Calculated properties

Calculations on a Zn atom (bonded to 4 O; 2.91 Å from the defect) at an O vacancy holding one H (charge +1; as H on metal; the missing O was bonded to 1 In and 3 Zn; nearest metals Zn at 1.9 Å, In at 1.9 Å, Zn at 2.1 Å, Zn at 2.6 Å and Zn at 3.3 Å) in amorphous In-Zn-O with In:Zn = 1:1 with LAK on r2SCAN geometries (remark: such values missed their lab check; a learned potential made the glass) yield a ⁶⁷Zn C_Q of 27.8 MHz.
With r2SCAN + transition-state theory with a kT/h prefactor, we obtain for V_O defect in the interface region of a-HfO₂ on a-In₂O₃ (1.0 Å into the amorphous HfO2 from interface 1, total charge +1, reaction: H in the O vacancy → the vacancy + H on a nearby anion) (remark: one path at one site in one model; not checked against measurements) a log10 of the zero-point-energy-corrected forward reaction frequency in Hz (s⁻¹) at 125 °C of -6.2, a log10 of the zero-point-energy-corrected forward reaction frequency in Hz (s⁻¹) at 400 °C of 1.8, a zero-point-corrected log10 of the reverse reaction rate in s⁻¹ at 125 °C of -4.0 and a zero-point-corrected log10 of the reverse reaction rate in s⁻¹ at 400 °C of 3.1.